{"formula": "hydroxylated monoclinic HfO2(001), with 7.6 bridging OH per nm²", "case": "O atom (bonded to H and C, and to Hf of the surface; donating an H bond to O) of intact adsorbed MeOH, coverage 0.95 per nm²", "xc": "r2SCAN on r2SCAN+rVV10 geometries", "ground-state q_Bader(O) [e]": -1.25, "final-state Bader charge of O, including the core-hole charge [e]": -0.78, "extra electrons in the adsorbate's Bader volumes with the core hole relative to the ground state (overestimate of charge transfer)": 0.18}
{"formula": "monoclinic zirconium dioxide", "sg": "P2₁/c", "case": "Al-Ge pair (Al_Zr–Ge_Zr), charge state -3", "xc": "r²SCAN", "Bader charge of one O atom 4.2 Å from the defect center [e]": -1.32, "Bader charge of one O atom 4.5 Å from the defect center [e]": -1.33}
{"formula": "alpha-quartz SiO2", "sg": "P3221", "case": "Hf on Si's site next to a vacancy of O, charge +2", "xc": "r²SCAN", "Bader charge of one O atom 4.7 Å from the defect center [e]": -1.65, "Bader charge of one O atom 4.9 Å from the defect center [e]": -1.62, "Bader charge of one O atom 5.0 Å from the defect center [e]": -1.61, "⟨q_Bader⟩ over 2 Si atoms at 5.8 Å from the defect centre [e]": 3.21, "Bader charge of one O atom 7.2 Å from the defect center [e]": -1.61}
{"formula": "HZO", "sg": "Pc", "case": "Ga-Ta pair (Ga_Hf–Ta_Hf), polar o-phase, (001) planes stacked Hf/Zr/Hf/Zr, q = 0", "xc": "r²SCAN", "Bader charge of one O atom 1.1 Å from the defect center [e]": -1.31, "Bader charge of one O atom 1.5 Å from the defect center [e]": -1.24, "Bader charge of one O atom 2.4 Å from the defect center [e]": -1.30, "Bader charge of one O atom 2.5 Å from the defect center [e]": -1.33, "Bader charge of one O atom 2.8 Å from the defect center [e]": -1.32, "⟨q_Bader⟩ over 3 O atoms at 2.9 Å from the defect centre [e]": -1.31}
{"formula": "α-aluminum oxide", "sg": "R3̄c", "case": "C-Ca pair (C_Al–Ca_Al), charge state -2", "xc": "r²SCAN", "⟨q_Bader⟩ over 2 O atoms at 2.9 Å from the defect centre [e]": -1.65, "Bader charge of one O atom 3.2 Å from the defect center [e]": -1.64, "Bader charge of one O atom 3.3 Å from the defect center [e]": -1.64, "Bader charge of one Al atom 3.5 Å from the defect center [e]": 2.52, "Bader charge of one O atom 3.7 Å from the defect center [e]": -1.62, "Bader charge of one O atom 4.0 Å from the defect center [e]": -1.64}
{"formula": "hydroxylated h-La₂O₃(0001) with 10.0 OH nm⁻²", "case": "surface O atom (bonded to 3 La, and to Ta of the adsorbate; 0.2 Å below the adsorbate-free surface's top heavy atom) beside the adsorbed product of the step O-H* + O-Ta(NMe2)4* → (O)2Ta(NMe2)3* + HNMe2 (earlier: Ta(NMe2)5 binds at O-H and loses NMe2 as HNMe2), adsorption density 0.83 nm⁻²", "xc": "r2SCAN on r2SCAN+rVV10 geometries", "remark": "one of several forms of this termination; the surface is metastable, as it has a lower form; the product may have lower forms; a little less sure, as it converged slowly", "final-state Bader charge of O, including the core-hole charge [e]": -0.79}